Compound  Symmetry  Case  Method  Remark  Result
rhombohedral Nb3Ru2Mo2 intermetallic  R-3m  -  PET-OMAD-S (machine-learned potential)  -  incompressibility 227 GPa
orthorhombic TaNb2Co2Mo intermetallic  Cmmm  -  HSE06  -  lowest zone-center optical phonon frequency (negative if imaginary) 67.25 1/cm
Ga7AlN5As3  P3m1  -  r²SCAN  without LO-TO splitting  ω_max(Γ) 615 1/cm
rhombohedral Cd5HgSSe5  R3  -  HSE06  -  E_f -0.69 eV per atom
monoclinic Ag2Ga2S3Te  C2  -1.5% isotropic strain within the (001) plane  PBEsol  -  V/N 22.6 A^3/atom
WC-type NbN  P-6m2  at 2.5 GPa  HSE06  -  DOS within ~0.2 eV of EF 0.026 states/eV per atom
cubic SrCaZnGa intermetallic  F-43m  -  HSEsol  -  V/N 26.4 A^3/atom
cubic sodium lithium bromide Na3LiBr4  Pm-3m  -  LDA  -  effective mass of electrons 0.30 m_e
rhombohedral yttrium aluminum oxide YAlO3  R-3c  +2.4% biaxial (0001) strain at constant perpendicular cell length  MGGAC  -  computed band gap Eg 5.80 eV
BaSrSe2O8  R-3  -  MACE-MPA-0+D3(BJ) (machine-learned potential)  -  V/N 15.9 A^3/atom
monoclinic Ga4PN2Sb  Pm  -  HISS  without LO-TO splitting  ω_max(Γ) 617 1/cm
rhombohedral strontium calcium tin sulfide Sr3Ca3SnS8  R-3m  +1.5% axial strain in the [11-20] direction  r2SCAN+D3(BJ)-ATM  -  elastic strain energy 1.327 meV/atom; applied uniaxial stress (σ > 0 for tension) 1.089 GPa
trigonal Mo3SSe3Te2  P3m1  -  LDA  -  V/N 20.5 A^3/atom
rhombohedral manganese fluoride MnF3  R-3c  in the CoF3 lattice  LDA  -  magnetic moment 1.00 μB per atom
HfTiS4  P2/m  -  HSE06+D3  -  V/N 21.2 A^3/atom
Ru2W2CN  I-4m2  -  r²SCAN  -  c-axis resistivity scaling figure of merit (ρ0λ) 11.37 10⁻¹⁶ Ω m²
orthorhombic In4As3Bi  Amm2  -  SOGGA  without LO-TO splitting  ω_max(Γ) 211 1/cm
monoclinic Ru4As6BiP  Cm  -  HSE06  -  V/N 17.0 A^3/atom
monoclinic iron nickel boride Fe2NiB2  P2/m  -  HSE03  -  magnetic moment 1.24 μB per atom
orthorhombic strontium gold gallium silicide Sr4Au6GaSi  Fmm2  -  SCAN+rVV10  -  DOS within ~0.4 eV of EF 0.445 states/eV per atom
hexagonal Pd6GeSi2  P-6  -  r²SCAN  -  ab-plane electron-phonon resistivity at 300 K 20.43 μΩ·cm; phonon resistivity ρph parallel to c at T = 300 K 20.10 μΩ·cm; EPC constant λ 0.313; electron MFP at 300 K 10.15 nm
rhombohedral tin hafnium oxide SnHfO3  R3m  -  SG4  -  V/N 14.0 A^3/atom
tetragonal Pt5Li intermetallic  P4/mmm  -  PBEsol  -  DOS within ~0.2 eV of EF 1.371 states/eV per atom; isotropic shear modulus μ (Hill approximation) 62.92 GPa; modulus of elasticity (Hill average) 164.6 GPa; c11 348.9 GPa; c12 91.47 GPa; c13 113.6 GPa
monoclinic AgSn2 intermetallic  C2/m  -  LDA  -  V/N 22.6 A^3/atom